{"formula": "gaseous Si(vinyl)F3", "case": "name: trifluoro(vinyl)silane", "xc": "B2GP-PLYP-D3(BJ)//ωB97X-D3(BJ)", "remark": "not checked against measurements; the ion is at best metastable; a dipole-bound anion wouldn't show in this basis", "electron affinity E(optimized neutral) − E(optimized anion) [eV]": -0.16}
{"formula": "gaseous SbH2(SiH3)", "case": "name: dihydrido(silyl)antimony", "xc": "r2SCAN-D4//ωB97X-D3(BJ)", "remark": "not checked against measurements; the ion is at best metastable", "electron affinity E(optimized neutral) − E(optimized anion) [eV]": 0.05, "VDE (anion) [eV]": 0.94}
{"formula": "gaseous Se", "case": "name: selenium atom", "xc": "ωB97M-V//ωB97X-D3(BJ)", "remark": "not checked against measurements", "electron affinity E(optimized neutral) − E(optimized anion) [eV]": 1.98}
{"formula": "gaseous CH2(SiCl3)2", "case": "name: bis(trichlorosilyl)methane", "xc": "PBE0-D3(BJ)//ωB97X-D3(BJ)", "remark": "this method's mean absolute error is over its lab check's limit", "electron affinity E(optimized neutral) − E(optimized anion) [eV]": 0.77}
{"formula": "gaseous LiMe", "case": "name: methyllithium", "xc": "ωB97M-V//ωB97X-D3(BJ)", "remark": "not checked against measurements; more diffuse functions might bind the anion more", "electron affinity E(optimized neutral) − E(optimized anion) [eV]": 0.16, "VDE (anion) [eV]": 0.15}
{"formula": "gaseous Zn(allyl)Me", "case": "name: (allyl)(methyl)zinc", "xc": "B2GP-PLYP-D3(BJ)//ωB97X-D3(BJ)", "remark": "not checked against measurements; the ion is at best metastable", "electron affinity E(optimized neutral) − E(optimized anion) [eV]": -0.28, "VDE (anion) [eV]": 0.35}
{"formula": "gaseous BCl3(NMe3)", "case": "name: trichloro(trimethylamine)boron", "xc": "r2SCAN-D4//ωB97X-D3(BJ)", "remark": "not checked against measurements; the ion is at best metastable; a dipole-bound anion wouldn't show in this basis", "adiabatic electron affinity (anion is a weakly bound complex of fragments) [eV]": -0.35}
{"formula": "gaseous Hf(NH2)2", "case": "name: diamidohafnium", "xc": "CCSD(T)//ωB97X-D3(BJ)", "remark": "not checked against measurements; the spin-orbit correction may lower a closed shell slightly too much; more diffuse functions might bind the anion more", "electron affinity E(optimized neutral) − E(optimized anion) [eV]": 0.11}
{"formula": "gaseous TeHCl", "case": "name: chlorohydridotellurium", "xc": "PBE0-D3(BJ)//ωB97X-D3(BJ)", "remark": "this method's mean absolute error is over its lab check's limit", "electron affinity E(optimized neutral) − E(optimized anion) [eV]": 1.74}
{"formula": "gaseous Fe(NO)2", "case": "name: dinitrosyliron", "xc": "B2GP-PLYP-D3(BJ)//ωB97X-D3(BJ)", "remark": "not checked against measurements; a species has a lower electronic state than the one used; the ion may have a lower form", "electron affinity E(optimized neutral) − E(optimized anion) [eV]": 1.12, "VDE (anion) [eV]": 1.96}
{"formula": "gaseous AlMe(acac)", "case": "name: (acetylacetonato)(methyl)aluminium", "xc": "B2GP-PLYP-D3(BJ)//ωB97X-D3(BJ)", "remark": "not checked against measurements; a ground state's spin is unsure", "electron affinity E(optimized neutral) − E(optimized anion) [eV]": 0.69, "VDE (anion) [eV]": 0.99}
{"formula": "gaseous CF3C(O)OCO", "xc": "ωB97M-V//ωB97X-D3(BJ)", "remark": "not checked against measurements", "adiabatic electron affinity (anion is a weakly bound complex of fragments) [eV]": 4.23}
{"formula": "gaseous Mo(NtBu)Cl2", "case": "name: (tert-butylimido)dichloromolybdenum", "xc": "B2GP-PLYP-D3(BJ)//ωB97X-D3(BJ)", "remark": "not checked against measurements; a ground state's spin is unsure", "electron affinity E(optimized neutral) − E(optimized anion) [eV]": 1.55}
{"formula": "gaseous HfH3", "case": "name: hafnium trihydride", "xc": "ωB97M-V//ωB97X-D3(BJ)", "remark": "not checked against measurements; a ground state's spin is unsure", "electron affinity E(optimized neutral) − E(optimized anion) [eV]": 0.44, "VDE (anion) [eV]": 0.42}
{"formula": "gaseous CF3CCHC(O)CF3", "xc": "ωB97M-V//ωB97X-D3(BJ)", "remark": "not checked against measurements", "electron affinity E(optimized neutral) − E(optimized anion) [eV]": 3.12}
{"formula": "gaseous InMe3(PMe3)", "case": "name: trimethyl(trimethylphosphine)indium", "xc": "ωB97M-V//ωB97X-D3(BJ)", "remark": "not checked against measurements; the ion is at best metastable; a dipole-bound anion wouldn't show in this basis", "adiabatic electron affinity (anion is a weakly bound complex of fragments) [eV]": -0.25}
{"formula": "gaseous Ni(EtCp)H", "case": "name: (ethylcyclopentadienyl)hydridonickel", "xc": "B2GP-PLYP-D3(BJ)//ωB97X-D3(BJ)", "remark": "not checked against measurements; the double hybrid and the other functionals disagree", "electron affinity E(optimized neutral) − E(optimized anion) [eV]": 1.86}
{"formula": "gaseous IF5", "case": "name: iodine pentafluoride", "xc": "ωB97M-V//ωB97X-D3(BJ)", "remark": "not checked against measurements; unsure, as CCSD(T) disagrees", "electron affinity E(optimized neutral) − E(optimized anion) [eV]": 2.52}
{"formula": "gaseous Ga(NH2)3", "case": "name: triamidogallium", "xc": "PBE0-D3(BJ)//ωB97X-D3(BJ)", "remark": "not checked against measurements; the ion is at best metastable", "electron affinity E(optimized neutral) − E(optimized anion) [eV]": -0.18, "VDE (anion) [eV]": 0.66}
{"formula": "gaseous SnMe3(OCH2CF3)", "case": "name: trimethyl(2,2,2-trifluoroethoxo)tin", "xc": "r2SCAN-D4//ωB97X-D3(BJ)", "remark": "not checked against measurements; the ion is at best metastable; a dipole-bound anion wouldn't show in this basis", "electron affinity E(optimized neutral) − E(optimized anion) [eV]": 0.18}
{"formula": "gaseous HfCp2(OMe)", "case": "name: bis(cyclopentadienyl)(methoxo)hafnium", "xc": "r2SCAN-D4//ωB97X-D3(BJ)", "remark": "not checked against measurements; more diffuse functions might bind the anion more; the ion is at best metastable", "electron affinity E(optimized neutral) − E(optimized anion) [eV]": 0.03, "VDE (anion) [eV]": 0.09}
{"formula": "gaseous TeOF", "case": "name: fluorooxotellurium", "xc": "ωB97M-V//ωB97X-D3(BJ)", "electron affinity E(optimized neutral) − E(optimized anion) [eV]": 1.98}
{"formula": "gaseous SiMe3", "case": "name: trimethylsilyl radical", "xc": "r2SCAN-D4//ωB97X-D3(BJ)", "remark": "this method's mean absolute error is over its lab check's limit", "electron affinity E(optimized neutral) − E(optimized anion) [eV]": 0.68}
{"formula": "gaseous InMe2(dmp)", "case": "name: (3-dimethylaminopropyl)dimethylindium (DADI)", "xc": "ωB97M-V//ωB97X-D3(BJ)", "remark": "not checked against measurements; the ion is at best metastable; a dipole-bound anion wouldn't show in this basis", "EA (adiabatic, to the rearranged anion) [eV]": -0.41}